Simulation summary

Task: estimate the PBE result for Hf substituting for Ti in TiNbCN in R3m (1 in 7) (remark: doubtful: it includes the strain energy of another functional's geometry).
Answer: substitution energy -0.07 eV

Q: What does SevenNet-l3i5 (machine-learned potential) give for Lu3GaO6 in R-3, no. 148?
A: The formation energy is -3.23 eV per atom.

Q: What does PBE give for a slab cut parallel to the (0001) plane of Pt2Ga3 (about 10 Å thick)?
A: The calculated band gap is 0.00 eV.

Q: What does PBEsol give for neutral V_S in MgSc2S4 in Fd-3m, no. 227 (28-atom cell, from the pure elements)?
A: The formation energy is 4.13 eV.

Q: What does LDA give for a free-standing 2D crystal of TaMoS4 in Pm, no. 6 (1 layer)?
A: The work function is 6.17 eV.

Q: What does PBEsol give for chalcopyrite AgInTe2 (110) (6.8 Å film)?
A: The electron affinity is 4.42 eV.

Q: What does PBEsol give for Zn2SiO4 (110) in I-42d, no. 122 (12.4 Å film)?
A: The mean distance to the nearest neighbour is 1.716 Å, the distance between the film's outermost nuclei is 12.04 Å and the shortest distance between two atoms is 1.596 Å.

Q: What does MACE-MPA-0 (machine-learned potential) give for Hg_Ga in Sc3GaN4 in R-3m, no. 166 (1 in 4)?
A: The substitution energy is 3.82 eV.

Q: What does PBE+D3(BJ) give for GaAlAsSb (11-20) in R3m, no. 160 (8.3 Å film)?
A: The ionization potential is 4.88 eV.

Task: estimate the vdW-DF2 result for MoSn3O8 in Cmmm, no. 65.
Answer: density of states within about 0.4 eV of the Fermi level 0.267 states/eV per atom, spin polarisation near the Fermi level 6.06 % and largest spin moment on one atom 0.530 μB

Task: estimate the PBE result for alpha-cristobalite SiO2 (001) (7.1 Å film).
Answer: ionization potential 8.09 eV
When SiO2 (amorphous) is measured, the ionisation energy is 9.4 eV.

Q: What does rev-vdW-DF2 give for neutral V_Hf (next to 2 C and 4 N) in Hf4CN3 in Pm-3m, no. 221 (32-atom cell, from the pure elements) (remark: doubtful: it includes the strain energy of another functional's geometry)?
A: The formation energy is 4.10 eV.

Q: What does PBE+D3(BJ) give for neutral Sb_I (site 2 of 2) in Sb2SSeI2 in Pmn2_1, no. 31 (24-atom cell, from the pure elements)?
A: The formation energy is 2.36 eV.

Task: estimate the PBEsol result for BaSrLa2Cu2B2O10 in P4.
Answer: calculated band gap 0.00 eV

Task: estimate the PBE result for zincblende ZnSe (110) in F-43m, no. 216 (6.0 Å film).
Answer: ionization potential 5.71 eV
Experiment gives it an ionisation energy of 6.82 eV ((110) face, photothreshold).

Q: What does HSE06 give for a slab cut parallel to the (11-20) plane of AlBAs2 (about 9 Å thick ({110} on the underlying cubic axes), with Sb for the outermost As)?
A: The ionization potential is 5.16 eV.

Q: What does PBEsol give for In2Al2As3Sb in Pm, no. 6?
A: The formation energy is -0.22 eV per atom.

Q: What does vdW-DF-cx give for La4Au2CuAgAl12 in I4mm, no. 107?
A: The formation energy is -0.55 eV per atom.

Q: What does PBE give for Sb substituting for Cd (site 4 of 4) in Cd4HgTe5 in Cm (1 in 12) (remark: doubtful: the moment doesn't fit the electron count, so bands are partly filled on this k-mesh)?
A: The net spin moment of the cell is 0.556 μB and the largest spin moment on one atom is 0.123 μB.

Q: What does PBEsol give for GaAlSbBi (11-20) in R3m, no. 160 (9.0 Å film)?
A: The calculated band gap is 0.57 eV.

Q: What does PBEsol give for RbNaF2 (110) in P4/mmm, no. 123 (13.2 Å film)?
A: The electron affinity is 1.00 eV.

Task: estimate the PBEsol result for hexagonal close-packed Ru.
Answer: density of states within about 0.2 eV of the Fermi level 0.816 states/eV per atom and mean Fermi velocity 6.461 10⁵ m/s

Task: estimate the LDA result for ZrWC2 (11-20) in P-6m2, no. 187 (9.3 Å film).
Answer: calculated band gap 0.00 eV

Task: estimate the LAK result for BaSn3 in P6_3/mmc, no. 194.
Answer: density of states within about 0.4 eV of the Fermi level 0.432 states/eV per atom